[binary-encounter-Bethe (BEB) theory on Hartree-Fock orbitals with an ωB97M-V threshold] gaseous Mn(O2CH), name: (formato)manganese (remark: not checked against measurements; Hartree-Fock's electronic state may differ from DFT's): Maxwellian electron-impact ionization rate coefficient at T_e = 2 eV = 5.3e-16 m³/s, Maxwellian electron-impact ionization rate coefficient at T_e = 3 eV = 2.7e-15 m³/s, Maxwellian electron-impact ionization rate coefficient at T_e = 5 eV = 1.2e-14 m³/s, Maxwellian electron-impact ionization rate coefficient at T_e = 10 eV = 5.4e-14 m³/s
[binary-encounter-Bethe (BEB) theory on Hartree-Fock orbitals with an ωB97M-V threshold] gaseous FCN, name: cyanogen fluoride (remark: not checked against measurements): Maxwellian electron-impact ionization rate coefficient at T_e = 2 eV = 2.3e-17 m³/s, Maxwellian electron-impact ionization rate coefficient at T_e = 3 eV = 3e-16 m³/s, Maxwellian electron-impact ionization rate coefficient at T_e = 5 eV = 2.8e-15 m³/s, Maxwellian electron-impact ionization rate coefficient at T_e = 10 eV = 1.9e-14 m³/s
[binary-encounter-Bethe (BEB) theory on Hartree-Fock orbitals with an ωB97M-V threshold] gaseous MoCpCl(CO), name: carbonylchloro(cyclopentadienyl)molybdenum (remark: not checked against measurements; Hartree-Fock's electronic state may differ from DFT's): Maxwellian electron-impact ionization rate coefficient at T_e = 2 eV = 7.6e-16 m³/s, Maxwellian electron-impact ionization rate coefficient at T_e = 3 eV = 5.1e-15 m³/s, Maxwellian electron-impact ionization rate coefficient at T_e = 5 eV = 2.9e-14 m³/s, Maxwellian electron-impact ionization rate coefficient at T_e = 10 eV = 1.4e-13 m³/s
[binary-encounter-Bethe (BEB) theory on Hartree-Fock orbitals with an ωB97M-V threshold] gaseous SiCl(OEt), name: chloro(ethoxo)silicon (remark: not checked against measurements): Maxwellian electron-impact ionization rate coefficient at T_e = 2 eV = 2.8e-16 m³/s, Maxwellian electron-impact ionization rate coefficient at T_e = 3 eV = 2.3e-15 m³/s, Maxwellian electron-impact ionization rate coefficient at T_e = 5 eV = 1.6e-14 m³/s, Maxwellian electron-impact ionization rate coefficient at T_e = 10 eV = 8.4e-14 m³/s